Sb substituting for Si at the ZrSi(001)/Si(111) interface, at a coverage of 1.95 × 10¹⁴ atoms cm⁻² by r2SCAN (remark: the contact is strongly strained; an idealized interface; this method failed its lab check) => segregation energy from bulk Si -0.96 eV, segregation energy E_seg from the ZrSi interior -1.47 eV, solute partitioning energy from silicon into ZrSi 0.52 eV
Pt3Sn on InP(001) by r2SCAN with HSE06 band edges (remark: this method failed its lab check) => Schottky barrier Φ_n 0.44 eV, Schottky barrier Φ_p 0.90 eV
PtSb (10-10) on a WSe2 (0001) substrate by r2SCAN+rVV10 (remark: this method failed a lab check: work of separation) => separation work 0.34 J m⁻²
Pm-3m YPt3(110) on Pmc21 AlInN2(100) [wurtzite (11-20)] by r2SCAN+rVV10 => closest atomic contact across the interface 2.04 angstrom, interface dipole 0.03 eV
TiN (100)/Ge (100) Schottky contact by r2SCAN+rVV10 with HSE06 band edges (remark: this method failed a lab check: a barrier's change between two metals on one substrate) => Schottky barrier Φ_n 0.90 eV, Schottky barrier Φ_p -0.23 eV [expt.: TiN on Ge: Schottky barrier for electrons 0.18 eV (n-type, sputtered, annealed at 350 C, 1 nm Ti-Ge-N interlayer), Schottky barrier for holes 0.5 eV (p-type, sputtered, annealed at 350 C, 1 nm Ti-Ge-N interlayer)]
type-B CoSi2(111)/Si(111) interface with As substituted for Si, at a coverage of 1.95 × 10¹⁴ atoms cm⁻² by HSE06 (remark: an idealized interface; the same calculation in r2SCAN failed its lab check) => electron barrier height 0.40 eV, φ_B,p 0.76 eV
P63/mmc Zr3Al3C5(0001) on P63/mmc SrCuAs(0001) by r2SCAN+rVV10 => closest atomic contact across the interface 2.80 angstrom, interface dipole 1.59 eV
film of TiIr on β-Ga2O3 (001) by r2SCAN => interfacial energy per unit area (γ_int) -1.52 J m⁻²
film of NiSb2 on AlN (10-10) by r2SCAN => interfacial energy per unit area (γ_int) 2.20 J m⁻²
Mo3Si on H-terminated diamond(110) by r2SCAN with HSE06 band edges (remark: this method failed its lab check) => Schottky barrier Φ_n 4.82 eV, Schottky barrier Φ_p 0.47 eV
TiGe2 (001) on a CsAu (110) substrate by r2SCAN+rVV10 (remark: this method failed a lab check: work of separation) => separation work 0.88 J m⁻²
Ta3N5 (011) covered by Rh (111) by r2SCAN+rVV10 => equilibrium interfacial distance d_0 1.31 angstrom
PtSi on 3C-SiC(001) by r2SCAN => interfacial energy per unit area (γ_int) 1.04 J m⁻²
cubic ZnS (110)/CuAlS2 (110) junction by HSE06 (remark: this method missed its lab check) => CBO (ZnS − CuAlS2) -0.44 eV
Y in place of Ni at the interface of NiSi(001) on Si(001), 1.12×10¹⁴ per cm² by HSE06 (remark: another sort of site lies lower; the contact is strongly strained; an idealized interface; the same calculation in r2SCAN failed its lab check) => segregation energy E_seg from the NiSi interior -3.52 eV
Tl in place of Ge at the interface of GaAs on Ge(110), 1.46×10¹⁴ per cm² by HSE06 => site energy w.r.t. the main interface site (substitutional, bulk-like Ge) 0.13 eV, site energy when replacing a host atom in the second germanium atomic layer, with the main interface site taken as zero 0.10 eV, substitutional impurity energy in the first atomic plane of germanium, referenced to the principal interfacial site 0.00 eV